An O atom (bonded to 2 Ga and 2 Zn at 1.87 to 2.20 Å) in underdense amorphous InGaZnO$_{4}$ of density 5.53 g/cm³ (quenched structure 2, no defects) was studied in r²SCAN with semicore states (remark: such values missed their lab check; a learned potential made the glass; the sign means little, as η is near 1), where its ¹⁷O quadrupole coupling constant (C_Q) equals 2.85 MHz.

An O atom (bonded to 3 In; 3.78 Å from the defect) at interstitial H (charge +1; as a hydroxyl; nearest metals In at 2.6 Å, In at 2.6 Å, Ga at 2.8 Å, In at 2.8 Å and In at 3.2 Å) in amorphous In-Ga oxide (In:Ga = 3:1) was studied in HSE06 on r²SCAN geometries (remark: such values missed their lab check; a learned potential made the glass; includes a lasting rearrangement of the glass), where its ¹⁷O quadrupole coupling constant (C_Q) equals -3.83 MHz.

Within LAK on r²SCAN geometries, an O atom (bonded to 3 In and 1 Zn; 3.50 Å from the defect) at an O vacancy holding one H (charge +1; as H on metal; the missing O was bonded to 1 In and 3 Zn; nearest metals Zn at 1.9 Å, Zn at 2.0 Å, Zn at 2.1 Å, Zn at 2.7 Å and In at 3.0 Å) in amorphous indium zinc oxide with an atomic In:Zn ratio of 1:1 (remark: such values missed their lab check; a learned potential made the glass; includes a lasting rearrangement of the glass; the sign means little, as η is near 1) is found to have a ¹⁷O quadrupole coupling constant (C_Q) of -2.49 MHz.

Within HSE06 on r²SCAN geometries, an O atom (bonded to 2 In, 1 Ga and 1 Zn; 3.46 Å from the defect) at interstitial H (charge -1; as a hydroxyl; nearest metals Zn at 2.3 Å, Ga at 2.4 Å, Ga at 2.4 Å, In at 2.8 Å and In at 2.9 Å) in In-Ga-Zn oxide (amorphous, 2:2:1 metal atomic ratio) (remark: such values missed their lab check; a learned potential made the glass; it may ionize in a larger cell; metals trap two of the electrons, and in HSE06 such forms are almost never as stable as charge +1) is found to have a ¹⁷O quadrupole coupling constant (C_Q) of -2.94 MHz.

An O atom (bonded to 3 Ga; 3.50 Å from the defect) at interstitial H (charge +1; as a hydroxyl; nearest metals Ga at 2.4 Å, Ga at 2.4 Å, Ga at 2.7 Å, Ga at 2.7 Å and Ga at 2.7 Å) in amorphous Ga2O3 was studied in LAK on r²SCAN geometries (remark: such values missed their lab check; a learned potential made the glass), where its ¹⁷O quadrupole coupling constant (C_Q) equals 5.55 MHz.

An O atom (bonded to 1 In and 2 Zn; to 1 In and 3 Zn without the defect; 2.32 Å from the defect) at an O vacancy (charge +2; the missing O was bonded to 2 In, 1 Ga and 1 Zn; nearest metals Zn at 1.8 Å, Ga at 2.5 Å, In at 2.6 Å, In at 2.7 Å and Zn at 3.5 Å) in In-Ga-Zn oxide (amorphous, 4:2:3 metal atomic ratio) was studied in LAK on r²SCAN geometries (remark: such values missed their lab check; a learned potential made the glass; the structure isn't a minimum in HSE06), where its ¹⁷O quadrupole coupling constant (C_Q) equals 3.98 MHz.

Within LAK on r²SCAN geometries, an O atom (bonded to 4 Zn; 3.39 Å from the defect) at an O vacancy holding one H (charge +1; as H on metal; the missing O was bonded to 2 In and 2 Zn; nearest metals Zn at 2.0 Å, In at 2.3 Å, Zn at 2.4 Å, In at 2.5 Å and Zn at 2.9 Å) in In-Ga-Zn oxide (amorphous, 5:1:6 metal atomic ratio) (remark: such values missed their lab check; a learned potential made the glass) is found to have a ¹⁷O quadrupole coupling constant (C_Q) of 1.69 MHz.

Within HSE06 on r²SCAN geometries, an O atom (bonded to 1 Ga and 3 Zn at 1.86 to 2.03 Å) in amorphous In-Ga-Zn oxide (In:Ga:Zn = 1:3:6) (defect-free, quenched sample 2) (remark: such values missed their lab check; a learned potential made the glass) is found to have a ¹⁷O quadrupole coupling constant (C_Q) of -1.76 MHz.